{"formula": "AuAl2", "sg": "Fm-3m", "case": "P trapped at a vacancy of Au", "xc": "PBEsol on rescaled r2SCAN geometries", "remark": "not checked against measurements; the lowest interstitial has a host atom off its site, which may take a high barrier to reach; in the undisturbed crystal it would dissolve less, bind to vacancies more strongly and perhaps move faster", "log10 of the vacancies per host atom needed to trap half of the P (100 °C)": -44.9, "log10 of the vacancies per host atom needed to trap half of the P (400 °C)": -24.7, "log10 of the vacancies per host atom needed to trap half of the P (800 °C)": -15.4}